DFT (r2SCAN) run on F7Pb2Sc (Immm, no. 71) finished: net magnetic moment μ = 0.00 μB per atom